Computed values

Calculations on a neutral Ga-site vacancy (next to 8 Ga, 2 Hf and 2 Zr) in ordered Hf₀.₅Zr₀.₅Ga₃ (P4/mmm, No. 123) (simulation box of 32 atoms) with PBEsol yield a density of states within about 0.4 eV of the Fermi level of 0.359 states/eV per atom.
Calculations on Fe₂Co₃Ge (P3̄m1, No. 164) with LDA (remark: doubtful) yield a density of states within about 0.4 eV of the Fermi level of 1.131 states/eV per atom and a spin polarisation near the Fermi level of -62.45 %.
With PBEsol, we obtain for a Ga atom occupying a B lattice site (site 1 of 3) in hP12-WB₂ (3.12% Ga substitution) a density of states within about 0.4 eV of the Fermi level of 0.273 states/eV per atom.
With LDA, we obtain for CoCu₂Al₈ (C2/m, No. 12) a density of states within about 0.4 eV of the Fermi level of 0.320 states/eV per atom.